Simulation summary

With r²SCAN+rVV10, we obtain for a shorted metal-ferroelectric-metal structure of Pca2_1 Hf$_{0.5}$Zr$_{0.5}$O$_2$(001) with Mo(110) as top and bottom electrodes (8 cation planes thick, ordered alloy, bcc Mo strained to fit the film, abrupt single-domain model, polarization counted from cubic fluorite, polarized from bottom to top, with one added O atom in the top electrode, one per 79 Å², neutral cell, planes counted from the interface that the polarization points away from) (remark: not checked against measurements) a local density of states at the Fermi energy in cation plane 1 of 0.091 per eV per cation, a local density of states at the Fermi energy in cation plane 2 of 0.0054 per eV per cation, a local density of states at the Fermi energy in cation plane 3 of 0.00028 per eV per cation, a local density of states at the Fermi energy in cation plane 4 of 2.5e-05 per eV per cation, a local density of states at the Fermi energy in cation plane 5 of 5.6e-05 per eV per cation and a local density of states at the Fermi energy in cation plane 6 of 0.00066 per eV per cation.